Calculated properties

CoAu4Mg3 (I4/mmm) was studied in SevenNet-l3i5 (machine-learned potential), where its lowest optical phonon at the zone centre (negative if imaginary) equals 28.41 cm⁻¹.
LuBi (Pm-3m) was studied in rMS-RPBEl, where its formation energy equals -0.51 eV/atom.